alpha-GaN, Pt in an interstitial position (Pt(i)), charge +1, spin 1/2, about C1 symmetry, nucleus: Ga with 4 N at 1.89 to 2.05 Å and 1 Pt at 2.48 Å, 2.48 Å from the atom with the most spin by PBEsol on HSE06 geometries (remark: the isotropic part lacks core polarization) => Fermi contact term for ⁶⁹Ga -56.5 MHz, axial hyperfine coupling constant b of ⁶⁹Ga (with A∥ = a + 2b) -3.17 MHz